{"formula": "SiTe2", "sg": "No. 122", "case": "under uniaxial strain of -1.6% in the [001] direction", "xc": "DFT (PBEsol)", "softest optical mode frequency at q = 0 (negative if unstable) [cm-1]": 41.30, "average lattice thermal conductivity at 300 K [W/(m·K)]": 1.577, "lattice contribution to the thermal conductivity normal to the c axis at 300 K [W/(m·K)]": 1.428, "lattice thermal conductivity in the c direction at 300 K [W/(m·K)]": 1.874, "isotropic average of the lattice thermal conductivity tensor at 300 K in the absence of isotopic disorder [W/(m·K)]": 1.613}
{"formula": "Ta4W3", "sg": "No. 139", "xc": "DFT (r2SCAN)", "mean density of states in a window of roughly ±0.2 eV centred on E_F [states/eV per atom]": 0.870, "arithmetic mean of the Voigt and Reuss shear moduli [GPa]": 65.74, "aggregate Young's modulus Y (VRH) [GPa]": 181.2, "elastic stiffness c11 [GPa]": 352.2, "elastic stiffness c12 [GPa]": 198.1, "elastic stiffness c13 [GPa]": 192.7}
{"formula": "CaO", "sg": "No. 136", "xc": "WC", "calculated bandgap energy [eV]": 3.01, "observed": "CaO (Fm-3m): band gap = 6.9 eV (direct, optical)"}
{"formula": "ordered K0.5Rb0.5AgO2", "sg": "No. 38", "case": "at 5 GPa", "xc": "DFT (r2SCAN)", "calculated lowest direct bandgap [eV]": 1.592}
{"formula": "LuScSe2", "sg": "No. 123", "xc": "DFT (r2SCAN)", "mean density of states in a window of roughly ±0.2 eV centred on E_F [states/eV per atom]": 0.540, "mean magnitude of the group velocity on the Fermi surface [10⁵ m/s]": 6.975, "Drude plasma energy ħω_p averaged over directions [eV]": 6.272, "ab-plane unscreened plasma frequency [eV]": 6.286, "bare c-axis plasma frequency ω_p,c [eV]": 6.243, "mean ρ_0 × λ over crystal directions [10⁻¹⁶ Ω m²]": 9.753}
{"formula": "Zn7S5Te2", "sg": "No. 160", "xc": "PET-MAD-S 1.6 (machine-learned potential)", "mean atomic volume [Å^3/atom]": 22.0}
{"formula": "HfSn3Zr4P2", "sg": "Fmmm", "xc": "mBEEF", "mean density of states in a window of roughly ±0.2 eV centred on E_F [states/eV per atom]": 0.761}
{"formula": "BaSrZn", "sg": "No. 216", "xc": "DFT (PBEsol)", "mean atomic volume [Å^3/atom]": 40.4}
{"formula": "GaAlSb2", "sg": "R3m", "case": "at 1 GPa", "xc": "PBEsol on HSE06 bands + spin-orbit coupling", "orientation-averaged electron mobility at 300 K [cm² V⁻¹ s⁻¹]": 9015, "300 K electron mobility parallel to the basal plane [cm² V⁻¹ s⁻¹]": 10180, "c-axis electron mobility at 300 K [cm² V⁻¹ s⁻¹]": 6685, "300 K hole mobility μ_p, avg. over crystal directions [cm² V⁻¹ s⁻¹]": 625.5, "in-plane (ab) hole mobility at 300 K [cm² V⁻¹ s⁻¹]": 617.9, "μ_h (∥ c, 300 K) [cm² V⁻¹ s⁻¹]": 640.6, "observed": "Al0.5Ga0.5Sb (alloy, F-43m): electron mobility = 119 cm²/(V s) (film, 4.1e+17 carriers per cm³, 300 K, Hall mobility, n-type, Te-doped, in the dark)"}
{"formula": "NbRu3RhAl3", "sg": "No. 38", "xc": "DFT (r2SCAN)", "ΔE_f [eV per atom]": -0.83}
{"formula": "AgZnInSe3", "sg": "No. 1", "xc": "DFT (r2SCAN)", "mean atomic volume [Å^3/atom]": 26.2}
{"formula": "SrRh2B2N", "sg": "I4/mmm", "case": "at 10 GPa", "xc": "hybrid DFT (HSE06)", "mean density of states in a window of roughly ±0.2 eV centred on E_F [states/eV per atom]": 0.132}
{"formula": "ordered Sc0.5In0.5N", "sg": "No. 141", "xc": "DFT (r2SCAN)", "harmonic mean of the directional hole effective masses [m_e]": 0.566}
{"formula": "ordered NaInSe1.5Te0.5", "sg": "No. 5", "xc": "DFT (r2SCAN)", "calculated bandgap energy [eV]": 1.89}
{"formula": "CsZn2BO3Cl2", "sg": "No. 155", "case": "-1% (0001) biaxial strain", "xc": "hybrid DFT (HSE06)", "softest optical mode frequency at q = 0 (negative if unstable) [cm-1]": 35.67}
{"formula": "La2Pt4Zn3Ag", "sg": "C222", "xc": "DFT (r2SCAN)", "ρ [g/cm3]": 11.43, "nearest-neighbor distance averaged over all atoms [angstrom]": 2.688, "lattice parameter a [angstrom]": 5.718, "unit-cell edge length b [angstrom]": 12.17, "cell length c [angstrom]": 5.691, "average nearest-neighbor distance around Zn (CN = 8) [angstrom]": 2.729}